DFT results

hybrid DFT (HSE06) predicts that monoclinic Ag2GeS3 (space group Cc, monoclinic) has a minimum distance from Ge to its nearest neighbors of 2.170 Å and a maximum first-shell bond length around germanium of 2.334 Å.

r2SCAN+D3(BJ) predicts that monoclinic BiGeSeTe2 (space group C2, monoclinic) has a minimum distance from Ge to its nearest neighbors of 2.379 Å and a maximum first-shell bond length around germanium of 2.590 Å.

DFT (r2SCAN) predicts that monoclinic Ge3Pb2Si (space group Cm, monoclinic) has a minimum distance from Ge to its nearest neighbors of 2.403 Å and a maximum first-shell bond length around germanium of 2.745 Å.

hybrid DFT (HSE06) predicts that thortveitite-type scandium pyrogermanate (space group C2/m, monoclinic) has a minimum distance from Ge to its nearest neighbors of 1.721 Å and a maximum first-shell bond length around germanium of 1.759 Å.